First-principles data

[r2SCAN+U] orthorhombic ZnMnF₄ (space group Pnc2): effective electron mass in the a direction = 0.49 m0, me* along c = 0.49 m0, me* along b = 0.51 m0
[DFT (r2SCAN)] YAlH6 (space group R-3m): mn* parallel to the (001) plane = 0.25 m0, me* along c = 1.1 m0